P4O7S (#2) by r2SCAN meta-GGA => magnetic moment 0.00 μ_B/atom
WSn (P213) by r2SCAN meta-GGA => magnetic moment 0.00 μ_B/atom
Ti2CdO5 (#63) by r2SCAN meta-GGA => magnetic moment 0.00 μ_B/atom
HgCu2SiTe2Se2 (#5) by HSE06+D3 => magnetic moment 0.00 μ_B/atom
MoGe (#198) by r2SCAN meta-GGA => magnetic moment 0.00 μ_B/atom
CuC6N4H6 (#14) by r²SCAN+rVV10 => magnetic moment 0.00 μ_B/atom
Fe3Pt7 (P4/mmm) by r2SCAN meta-GGA => magnetic moment 0.00 μ_B/atom
InZnAgSe3 (#20) by r²SCAN+rVV10 => magnetic moment 0.00 μ_B/atom